{"compound": "Mg1 Ru5 Y6", "space_group": "Immm", "system": "(001) surface plane, 14.4 Å thick film", "method": "GGA-PBEsol", "surface energy [J/m²]": 1.7}
{"compound": "Ge1 La1 Ta1", "space_group": "P4/nmm", "system": "(100) surface plane, 10.1 Å thick film", "method": "HSE", "remark": "doubtful: it includes the strain energy of another functional's geometry", "surface energy [J/m²]": 1.6}
{"compound": "wurtzite indium nitride", "space_group": "P6_3mc", "system": "(10-10) surface plane, 9.2 Å thick film", "method": "PET-OMat-S (machine-learned potential)", "surface energy [J/m²]": 1.2}
{"compound": "KSbF6 (potassium hexafluoroantimonate)", "space_group": "Fm-3m", "system": "(001) surface plane, 9.0 Å thick film", "method": "MACE-MPA-0 (machine-learned potential)", "surface energy [J/m²]": 0.1}
{"compound": "Co1 Ti4", "space_group": "I4/m", "system": "(100) surface plane, 14.0 Å thick film", "method": "BEEF-vdW", "remark": "doubtful: it includes the strain energy of another functional's geometry", "surface energy [J/m²]": 2.2}
{"compound": "Ca1 Ge1 Li2", "space_group": "Fm-3m", "system": "(110) surface plane, 13.9 Å thick film", "method": "GGA-PBEsol", "surface energy [J/m²]": 0.8}
{"compound": "TaMo3", "space_group": "C2/m", "system": "(100) surface, 6.3 Å film", "method": "HSE", "remark": "doubtful: it includes the strain energy of another functional's geometry", "surface energy [J/m²]": 3.7}
{"compound": "Hf2 N1 Zr1", "space_group": "Pnna", "system": "(100) surface plane, 11.1 Å thick film", "method": "HSE", "remark": "doubtful: it includes the strain energy of another functional's geometry", "surface energy [J/m²]": 2.7}
{"compound": "ScBi3Se6", "space_group": "P21/m", "system": "(010) surface, 8.0 Å film", "method": "PET-OMAD-S (machine-learned potential)", "surface energy [J/m²]": 0.4}
{"compound": "Ge2 Np1 Rh2", "space_group": "I4/mmm", "system": "(100) surface plane, 4.0 Å thick film", "method": "GGA-PBEsol", "surface energy [J/m²]": 1.6}
{"compound": "Al2 Co1 Ni2", "space_group": "I4/mmm", "system": "(001) surface plane, 14.4 Å thick film", "method": "LDA", "remark": "doubtful: it includes the strain energy of another functional's geometry", "surface energy [J/m²]": 2.7}
{"compound": "Au3 Ga1 Sn1", "space_group": "P2_1/m", "system": "(010) surface plane, 6.3 Å thick film", "method": "r²SCAN", "surface energy [J/m²]": 0.7}
{"compound": "Rb2ZrBr6", "space_group": "Fm-3m", "system": "(111) surface, 18.4 Å film", "method": "GGA-PBEsol", "surface energy [J/m²]": 0.1}
{"compound": "Ni1 Sb1 Sn1", "space_group": "R-3m", "system": "(0001) surface plane, 21.1 Å thick film", "method": "r²SCAN", "surface energy [J/m²]": 0.4}
{"compound": "ordered BeSe0.5Te0.5", "space_group": "I-42d", "system": "(110) surface plane, 11.4 Å thick film", "method": "WC", "remark": "doubtful: it includes the strain energy of another functional's geometry", "surface energy [J/m²]": 0.7}
{"compound": "Mo1 W2", "space_group": "Cmcm", "system": "(001) surface plane, 6.7 Å thick film", "method": "r²SCAN", "surface energy [J/m²]": 3.4}